{"formula": "iridium oxide (IrO2)", "sg": "P42/mnm, tetragonal", "case": "rutile-type structure, in shear on (110) along [001], other stresses relaxed", "xc": "DFT-r2SCAN", "Ir-O bond length (most elongated bond of this type) under a shear strain of 17.5% [Å]": 2.012, "Ir-O bond length (most elongated bond of this type) under a shear strain of 21% [Å]": 2.036, "Ir-O bond length (most elongated bond of this type) under a shear strain of 24.5% [Å]": 2.064, "Ir-O bond length (most elongated bond of this type) under a shear strain of 28% [Å]": 2.099}